Compound & Case & Theory & Remark & Initial-state ΔE$_{B}$(Si 2p) w.r.t. perfect crystal (avg. of 3 atoms at r = 3.2 Å from defect center, lower-valued of 2 site types at this r) [eV] & Initial-state Si 2p core-level binding energy shift relative to the pristine crystal for an atom 3.2 Å from the defect center (higher value of 2 inequivalent site types at that distance) [eV] \\
\hline
α-quartz SiO$_{2}$ & Cd replacing Si (Cd$_\text{Si}$), charge -2 & r²SCAN & such values missed their lab check; the frozen core may make Si's shifts 10 to 20% too large & -2.53 & -2.48 \\